Computed values

According to r2SCAN with spin–orbit coupling, inverse perovskite Ba₃SiO (remark: The undoped crystal's own electrons and holes change the coefficient by 10 μV/K or more up to 10¹⁹ per cm³ at 600 K and up to 10²⁰ at 900 K, and the second set's often at heavier doping and lower temperature too. Those values, of which some even have their sign reversed, hang on the gap, and on giving electrons and holes the same relaxation time. r2SCAN usually makes a gap too narrow. HSE06 gives these bands a gap of 0.60 eV) has an intrinsic carrier concentration n_i at T = 300 K of 6.5e+15 per cm³, an intrinsic carrier concentration n_i at T = 600 K of 1.3e+18 per cm³ and an intrinsic carrier concentration n_i at T = 900 K of 1.1e+19 per cm³.
According to r2SCAN with spin–orbit coupling, Sr4BiAsO (space group I4mm) has an intrinsic carrier concentration n_i at T = 600 K of 1e+15 per cm³ and an intrinsic carrier concentration n_i at T = 900 K of 6.2e+16 per cm³.
According to HSE06 with spin–orbit coupling, Hf₂TiNi₄Sb₄ (space group I4̄2m, no. 121) has an intrinsic carrier concentration n_i at T = 600 K of 1.1e+17 per cm³ and an intrinsic carrier concentration n_i at T = 900 K of 2.4e+18 per cm³.
According to r2SCAN with spin–orbit coupling, Ag₂BiScSe₄ (space group P2/m, no. 10) (remark: The undoped crystal's own electrons and holes change the coefficient by 10 μV/K or more up to 10¹⁸ per cm³ at 600 K and up to 10¹⁹ at 900 K, and the second set's often at heavier doping and lower temperature too. Those values hang on the gap, and on giving electrons and holes the same relaxation time. r2SCAN usually makes a gap too narrow. HSE06 gives these bands a gap of 0.70 eV) has an intrinsic carrier concentration n_i at T = 300 K of 4.4e+14 per cm³, an intrinsic carrier concentration n_i at T = 600 K of 2.1e+17 per cm³ and an intrinsic carrier concentration n_i at T = 900 K of 2.7e+18 per cm³.
According to r2SCAN with spin–orbit coupling, TlScS₂ (space group P6₃/mmc, no. 194) (remark: The undoped crystal's own electrons and holes change the coefficient by 10 μV/K or more up to 10¹⁸ per cm³ at 900 K, and the second set's often at heavier doping and lower temperature too. Those values hang on the gap, and on giving electrons and holes the same relaxation time. r2SCAN usually makes a gap too narrow. HSE06 gives these bands a gap of 1.27 eV) has an intrinsic carrier concentration n_i at T = 600 K of 6.7e+15 per cm³ and an intrinsic carrier concentration n_i at T = 900 K of 3.1e+17 per cm³.
At the HSE06 with spin–orbit coupling level, ScRhSi₂ (space group Pnma, no. 62) shows an intrinsic carrier concentration n_i at T = 300 K of 6.9e+20 per cm³, an intrinsic carrier concentration n_i at T = 600 K of 7.2e+20 per cm³ and an intrinsic carrier concentration n_i at T = 900 K of 7.9e+20 per cm³.
At the r2SCAN with spin–orbit coupling level, Ba₂VN₃ (space group Cmce, no. 64) shows an intrinsic carrier concentration n_i at T = 900 K of 3.9e+15 per cm³.
At the HSE06 with spin–orbit coupling level, InSbSe (space group Cm, no. 8) shows an intrinsic carrier concentration n_i at T = 900 K of 5.7e+15 per cm³.
At the HSE06 with spin–orbit coupling level, Sc2Rh5GaB2 (space group P4/mbm) shows an intrinsic carrier concentration n_i at T = 300 K of 1.1e+21 per cm³, an intrinsic carrier concentration n_i at T = 600 K of 1.2e+21 per cm³ and an intrinsic carrier concentration n_i at T = 900 K of 1.3e+21 per cm³.
At the r2SCAN with spin–orbit coupling level, LiSrAs (space group Pnma, no. 62) shows an intrinsic carrier concentration n_i at T = 900 K of 9.2e+15 per cm³.
At the HSE06 with spin–orbit coupling level, SbAsTeSe₂ (space group R3m, no. 160) shows an intrinsic carrier concentration n_i at T = 300 K of 3.9e+15 per cm³, an intrinsic carrier concentration n_i at T = 600 K of 3.9e+17 per cm³ and an intrinsic carrier concentration n_i at T = 900 K of 3.3e+18 per cm³.
According to r2SCAN with spin–orbit coupling, Bi₂Sn₃Se₆ (space group R3̄m, no. 166) (remark: The undoped crystal's own electrons and holes change the coefficient by 10 μV/K or more up to 10¹⁹ per cm³ at 300 K, up to 10²⁰ at 600 K and up to 10²⁰ at 900 K, and the second set's often at heavier doping and lower temperature too. Those values hang on the overlap, and on giving electrons and holes the same relaxation time. r2SCAN can close a real gap. HSE06 gives these bands a gap of 0.06 eV) has an intrinsic carrier concentration n_i at T = 300 K of 1.6e+19 per cm³, an intrinsic carrier concentration n_i at T = 600 K of 5.5e+19 per cm³ and an intrinsic carrier concentration n_i at T = 900 K of 1.1e+20 per cm³.
According to r2SCAN with spin–orbit coupling, InSbSe3 (space group Cmc21) (remark: The undoped crystal's own electrons and holes change the coefficient by 10 μV/K or more up to 10¹⁸ per cm³ at 600 K and up to 10¹⁹ at 900 K, and the second set's often at heavier doping and lower temperature too. Those values, of which some even have their sign reversed, hang on the gap, and on giving electrons and holes the same relaxation time. r2SCAN usually makes a gap too narrow. HSE06 gives these bands a gap of 0.58 eV) has an intrinsic carrier concentration n_i at T = 300 K of 3.5e+15 per cm³, an intrinsic carrier concentration n_i at T = 600 K of 6e+17 per cm³ and an intrinsic carrier concentration n_i at T = 900 K of 5.2e+18 per cm³.
At the r2SCAN with spin–orbit coupling level, BaCuScS₃ (space group Cmcm, no. 63) (remark: The undoped crystal's own electrons and holes change the coefficient by 10 μV/K or more up to 10¹⁸ per cm³ at 900 K, and the second set's often at heavier doping and lower temperature too. Those values hang on the gap, and on giving electrons and holes the same relaxation time. r2SCAN usually makes a gap too narrow. HSE06 gives these bands a gap of 1.76 eV) shows an intrinsic carrier concentration n_i at T = 600 K of 2.4e+15 per cm³ and an intrinsic carrier concentration n_i at T = 900 K of 1.6e+17 per cm³.
At the HSE06 with spin–orbit coupling level, Rh₂S₃ (space group Pbcn, no. 60) shows an intrinsic carrier concentration n_i at T = 600 K of 2.8e+15 per cm³ and an intrinsic carrier concentration n_i at T = 900 K of 2.4e+17 per cm³.
At the HSE06 with spin–orbit coupling level, high-pressure orthorhombic FeP₄ shows an intrinsic carrier concentration n_i at T = 900 K of 2e+15 per cm³.